ωB97X-D3(BJ) gives gaseous NiF(dmamp) (name: (1-dimethylamino-2-methyl-2-propoxo)fluoronickel) a zero-point energy correction of 5.556 eV.
transition-state theory on rev-vdW-DF2//r²SCAN+rVV10 gives MoOF4 adsorbed on a full inhibitor layer of (dimethylamino)trimethylsilane (bound by SiMe3(NMe2) → SiC5H14N* + ½ H2; 2.0 per nm²), less one molecule per cell, on clean W(110) (A = 1.48 nm², P = 10 Pa) (remark: not checked against measurements; with estimated vibrations) a log10 of the equilibrium site occupancy (fraction of sites) by the intact molecule at 400 °C, neglecting reactions of 0.0.
a mean-field microkinetic model on RPBE//rev-vdW-DF2 (worse than guessing on published processes) gives thermal ALD of Ir on Ir(111) using sequential pulses of CpIr(C2H4)2, O2 and CH3OH (doses: 10 Pa for 2 s then 100 Pa for 10 s then 100 Pa for 10 s, with 5 s purges) (remark: this model missed its lab check; the model has no sink for the precursor's carbon, so any that stays limits growth; etching; that may be false, as this functional puts deposition too far uphill; etching may be this functional's error) a net Ir growth per cycle at 100 °C of -40 atoms/nm², a net Ir growth per cycle at 200 °C of -1300 atoms/nm², a net Ir growth per cycle at 300 °C of -12000 atoms/nm² and a net Ir growth per cycle at 400 °C of -49000 atoms/nm².
r2SCAN gives the hydrogen-vacancy pair (H_i–V_La) in A-lanthana (q = -2) a Bader partial charge q on one oxygen atom lying 1.5 Å from the defect center of -1.39 e, an O Bader charge averaged over 2 atoms located 2.7 Å from the center of the defect of -1.34 e, a Bader partial charge q on one oxygen atom lying 2.9 Å from the defect center of -1.42 e, a Bader partial charge q on one oxygen atom lying 3.0 Å from the defect center of -1.42 e, a Bader partial charge q on one oxygen atom lying 3.2 Å from the defect center of -1.37 e and a La Bader charge averaged over 3 atoms located 3.5 Å from the center of the defect of 2.09 e.
LC-ωPBE-D3(BJ)/SMD//B3LYP-D4 predicts that OH⁻-induced rupture of the Ge–Ge bond in the model germanium cluster Ge(GeH3)(OH)2-GeH3 in water with N(CH3)4⁺ present (explicit solvation by 3 extra waters, 1 molar etchant in preassociated form, associative channel) (remark: this method missed its lab check; ωB97M-V's barriers for Ge and SiGe are far above those from measured etch rates) has a Gibbs free energy barrier at 25 °C (largest rise from the reactants or any preceding minimum) of 71.6 kJ/mol and a log₁₀(k_TST/s⁻¹) per bond (25 °C, [preassociated etchant] = 1 M) of 0.3.
HSE06//r²SCAN+rVV10 predicts that the removal of one surface atom as ZnBr2(g) on (10-10)-oriented wurtzite ZnO with 8.9 HBr/nm² adsorbed on a previously adsorbate-free surface (surface unit cell of 1.34 nm²) (remark: not checked against measurements; a rebuilt layer, which a real surface needn't reach; an upper bound) has a lowest removal energy found among the sites, with any ligands supplied by the surface of 1.61 eV.
CCSD(T)//ωB97X-D3(BJ) predicts that the gas-phase dissociative electron attachment e⁻ + SnH3(SiMe3) → SnH3⁻ + SiMe3 (remark: not checked against measurements) has a 0 K thermochemical limit for the reaction of 1.09 eV.
ωB97M-V/SMD//B3LYP-D4 with 12 explicit outer waters predicts that the aqueous [Mn(HO2)2(H2O)4]⁺/[Mn(HO2)2(H2O)4] redox couple (ligand, in any protonation state: peroxide) (remark: the method's mean absolute error on like measurements is 0.19 V) has an E° vs SHE of 0.52 V.
TASK gives O vacancy with 2 added Cl atoms near the amorphous SiO2/amorphous InGaZnO4 interface (at a depth of 0.8 Å in amorphous InGaZnO4 from interface 1) (remark: one site in one model; one charge is only metastable; includes a wider rearrangement of the stack; its depth differs with its charge; the same calculation in HSE06 missed its lab check) a (+2/+1) charge transition level above the a-InGaZnO4 VBM of -0.51 eV and a (+2/0) charge transition level above the a-InGaZnO4 VBM of -0.12 eV.
LDA gives silicon-doped HfO2 in the polar Pca2_1 phase, Si on 6.25% of cation sites (ε = -2% (biaxial), (001) film, Hf30Si2O64 SQS supercell, uniform P reversal along the tetragonal-mediated path) (remark: not checked against measurements; the tetragonal structure is distorted) a ferroelectric switching barrier of 59.8 meV per formula unit, an energy difference between the reversed and initial states at fixed dopant positions of 9.8 meV per formula unit and a spontaneous polarization Ps (half the switched charge along c) of 55.1 μC/cm2.
DD-r²SCAN predicts that As on Al's site in α-Al2O3 (space group R-3c) (in its lowest form at each charge) (remark: the supercell may bias an open shell's anisotropy; not checked against measurements) has a slope of defect formation energy vs. (001) biaxial tensile strain, charge state -1, Fermi level at VBM of -511 meV/% and a first derivative of the defect formation energy with respect to tensile strain, [100] uniaxial stress, q = -1, Fermi level pinned at the top of the valence band of -180 meV/%.
rev-vdW-DF2 predicts that SiHCl2 adsorbed on Si-terminated CoSi2(111) precovered with 16.1 Si per nm² (1.12 nm² cell) (remark: this method missed its lab check on clean surfaces) has a formation energy w.r.t. HCl(g) + SiH4(g) + H2(g) of -2.35 eV and a change in adsorption energy relative to the clean surface (positive = weaker binding) of 0.28 eV.
optB86b-vdW gives an AbbA CaB-stacked parallel ZrSe2-on-GaSe heterobilayer (stacking sequence read from the bottom up, capital letters denote anions, lattice-matched by strain) (remark: not checked against measurements; sensitive to the choice of valence shells) a ΔE relative to the AbbA BcA configuration of 15.77 meV per unit cell and an interlayer distance between facing atomic planes of 3.180 angstrom.
LAK on r²SCAN geometries predicts that an O atom (bonded to 4 In; 3.42 Å from the defect) at an O vacancy holding one H (charge -1; as H on metal; the missing O was bonded to 3 In; nearest metals In at 1.8 Å, In at 1.9 Å, In at 2.2 Å, In at 3.5 Å and In at 3.5 Å) in amorphous In2O3 (remark: such values missed their lab check; a learned potential made the glass; it may ionize in a larger cell; metals trap two of the electrons, and in HSE06 such forms are almost never as stable as charge +1) has a ¹⁷O quadrupolar coupling constant C_Q of 1.38 MHz.
PBE0-D3(BJ)/SMD//B3LYP-D4 with no outer waters gives the aqueous conversion of [La(H3SiO4)(H2O)7]²⁺ (square antiprismatic, singlet, ligand bound by 1 O, protonated at O ×3) to [La(H3SiO4)(H2O)8]²⁺ (capped square antiprismatic, singlet, ligand bound by 1 O, protonated at O ×3) (balanced by liquid water; ligand, in any protonation state: silicate) (remark: not checked against measurements) a standard free energy change ΔG° at 25 °C of 11.5 kJ/mol.
HSE06 predicts that Se_S in free-standing monolayer GaS has a preferred charge state when the Fermi level lies at the middle of the band gap of 0.00 e and an only stable defect charge of 0.00 e.
PBEsol on HSE06 geometries gives chromium substituting for gallium (Cr_Ga) in IGZO (InGaZnO4) (space group P2/m) (Ga and Zn ordered in rows, charge +1, spin 1, about Cs symmetry, nucleus: Cr with 5 O at 1.75 to 2.09 Å, part of the defect and with the most spin) (remark: transition-metal guests' couplings missed their lab check; the orbital term is left out, and may be large) a Fermi contact hyperfine coupling of ⁵³Cr of 24.8 MHz and a chromium-53 anisotropic hyperfine coupling T (A∥ = a_iso + 2T) of -11.0 MHz.
ωB97M-V//ωB97X-D3(BJ) gives the gas-phase addition MoOCl3 + H2O → Mo(OH)2Cl3 an Eckart tunnelling correction κ for the highest-energy TS at 100 °C of 6.4, an Eckart tunnelling correction κ for the highest-energy TS at 200 °C of 2.9, an Eckart tunnelling correction κ for the highest-energy TS at 300 °C of 2 and an Eckart tunnelling correction κ for the highest-energy TS at 400 °C of 1.6.
r²SCAN+rVV10 gives wurtzite AlN with 8.33% Li and 8.33% Ta on the cation sublattice (0 GPa, Al40Li4Ta4N48 quasirandom supercell, single configuration) (remark: not checked against measurements) a cell length a of 3.164 angstrom and a c of 4.948 angstrom.
HSE06+rVV10 on r²SCAN+rVV10 geometries gives one Ca atom on substrate-free monolayer 1H-WS2 with one vacant W site (remark: not checked against measurements; a trap on the path costs more to leave; leaving the opening costs more) a through-sheet diffusion barrier from where the atom lands of 0.43 eV.
r²SCAN+rVV10//rev-vdW-DF2 predicts that MoF6 on the (110) surface of molybdenum (remark: the same calculation in rev-vdW-DF2 missed its lab check on binding energies; an adsorbed state has a lower form, perhaps behind a barrier) has an adsorption free energy in the harmonic approximation at 200 °C and 10 Pa of -2.23 eV, an adsorption free energy in the harmonic approximation at 300 °C and 10 Pa of -2.01 eV and an adsorption free energy in the harmonic approximation at 400 °C and 10 Pa of -1.78 eV.
LDA predicts that wurtzite AlN with Mg on 4.17% of the cation sites and Sn on 4.17% of the cation sites (stress-free, one quasi-random Al44Mg2Sn2N48 cell, single domain) (remark: the same calculation in r2SCAN+rVV10 missed its lab check) has a piezoelectric charge coefficient (d33) of 6.4 pm/V, a piezoelectric charge coefficient (d31) of -2.7 pm/V, a piezoelectric charge coefficient (d15) of -3.5 pm/V and a substrate-clamped piezoelectric response d33,f along c of 4.72 pm/V.
ωB97M-V/C-PCM//B3LYP-D4 predicts that the breaking of the Si-Ge bond in a cluster model of SiGe, Si(GeH3)2F-GeH3, on reaction with HF2⁻ in the aqueous phase (1 M etchant, 3 more waters treated explicitly, associative channel) (remark: this method missed its lab check; no saddle was found, so a constrained structure stands in for it) has a Gibbs free energy of the first transition state (Si-F bond formation) relative to the separated reactants at 25 °C of 56.3 kJ/mol, a ΔG(isolated reactants → transition state 2) for cleavage of the Si–Ge bond at 25 °C of 53.8 kJ/mol and a Gibbs free energy of the third transition state (Si–F bond formation with 2 H transfers) relative to the separated reactants at 25 °C of 57.1 kJ/mol.
HSE06 ΔSCF on r²SCAN+rVV10 geometries predicts that a Cl atom (bonded to Hf; accepting an H bond from O; Cl-Hf 2.41 Å; one of 2 alike) of intact adsorbed HfCl4 on α-cristobalite SiO2(101) surface with 4.9 single silanol groups per nm² (coverage = 0.61/nm2) (remark: its lab check passed, but had no case like this) has a BE(Cl 2p3/2) relative to E_vac of the surface prior to adsorption (single-line experimental calibration) of 204.42 eV.